{"compound": "Zr2AgC", "space_group": "P63/mmc", "method": "DFT-PBE", "density of electronic states g(E) within roughly 0.2 eV on either side of the Fermi level [states/eV per atom]": 0.842}
{"compound": "WMoIrPt", "space_group": "#25", "system": "-2% [001] uniaxial strain", "method": "revPBE", "density of electronic states g(E) within roughly 0.2 eV on either side of the Fermi level [states/eV per atom]": 0.516, "average electron speed at the Fermi level [10⁵ m/s]": 5.205}